Simulation summary

At the r2SCAN level, cubic lutetium scandium selenide (LuSc₃Se₄) (#221) shows a modulus of rigidity (G) of 42 GPa and a Young's modulus of 108 GPa.

According to r2SCAN, NiWN2 (P63/mmc) has a modulus of rigidity (G) of 161 GPa and a Young's modulus of 408 GPa.